Simulation summary

Q: What does LDA give for cubic (B1) ZnO with 8.33% Na on the cation sublattice and 4.17% compensating vacancies on the O sublattice (unstressed, disorder represented by a single Zn44Na4O46 quasirandom cell) (remark: the same calculation in r2SCAN+rVV10 missed its lab check)?
A: The energy relative to the wurtzite phase is 117.6 meV per formula unit.

Task: estimate the rev-vdW-DF2 result for gaseous GaC9H24N5, the monomer of Ga2(C5H12N3)2(NMe2)4 (C5H12N3 has SMILES CN(C)C(=[N-])N(C)C) (from the crystal with space group P-1, 2 formula units per primitive cell, hypothetical packing copied from the Al analogue, an ordered model of a disordered crystal).
Answer: net dipole moment 2.50 D

Task: estimate the r2SCAN+rVV10 result for the etch step *Zr + *OH + HF(g) + HF(g) → *Zr-F + HF(g) + H2O(g) (HF turning OH into H2O, with a second HF as the proton's relay) on hydroxylated (001) surface of monoclinic ZrO2, with bridging OH at 7.5 nm⁻² (1.07 nm² surface cell).
Answer: change in perpendicular dipole moment per cell from the starting surface to the end of the step (positive towards the vacuum, any evolved gas removed) -0.17 e Å

Task: estimate the HSE06 on r2SCAN geometries result for an O atom (bonded to 2 Ga and 2 Zn; to 2 Ga and 1 Zn without the defect; 2.81 Å from the defect) at an O vacancy (charge +2; the missing O was bonded to 4 Zn; nearest metals Zn at 1.8 Å, Zn at 2.1 Å, Zn at 2.4 Å, Zn at 2.5 Å and Ga at 3.0 Å) in amorphous Ga-Zn-O with Ga:Zn = 1:1 (remark: such values missed their lab check; a learned potential made the glass).
Answer: C_Q(¹⁷O) 4.33 MHz

Q: What does r²SCAN give for decohesion between adjacent (110) planes in TaN in Fm-3m, cubic (cut through a single atomic layer, its atoms shared between the two halves, giving one N-terminated and one Ta-terminated face) (remark: not checked against measurements; in r2SCAN the structure is unstable, or nearly so, even before it's strained; may depend on the slab's thickness; r2SCAN probably overstates the clean faces' magnetism; the clean faces are a reconstruction, which may need heat to form; the slab may have begun to change phase, so it may depend on the thickness; the slab has begun to turn into another phase)?
A: The relaxed cleavage energy (sum over both faces, 1×1 cell) is 2.22 J/m².

Q: What does r²SCAN give for Ir on Zr's site in ZrC in Fm-3m (remark: not checked against measurements)?
A: The defect formation energy of dissolved Ir, chemical potentials fixed by bulk Ir and bulk Zr is 4.67 eV.

Task: estimate the transition-state theory on RPBE with r2SCAN+rVV10's prefactor result for a single Si adatom on the Mo(211) surface (remark: the same calculation in r2SCAN+rVV10 missed its lab check on barriers; the prefactor is assumed, and may be tenfold off).
Answer: rate constant kex(25 °C) per path for exchange with a surface atom 2.1e-14 s⁻¹, rate constant kex(100 °C) per path for exchange with a surface atom 4.2e-09 s⁻¹, rate constant kex(250 °C) per path for exchange with a surface atom 0.0045 s⁻¹ and rate constant kex(400 °C) per path for exchange with a surface atom 10 s⁻¹

Q: What does r2SCAN with half a core hole give for an O atom (neighbours Ga at 1.84 Å (which has 4 O), Ga at 1.84 Å (4 O), Zn at 1.99 Å (4 O)) in amorphous In-Ga-Zn oxide (In:Ga:Zn = 1:3:2) (defect-free, quenched sample 8, 1 eV broadening, energy scale calibrated to ZnO's measured peak) (remark: not checked against measurements; a learned potential made the glass)?
A: The O K-edge XAS peak cross-section (1st of 3 peaks) is 1.00 Mb, the O K-edge absorption cross section at the 2nd of 3 peaks is 1.12 Mb and the O K-edge absorption cross section at the 3rd of 3 peaks is 0.46 Mb.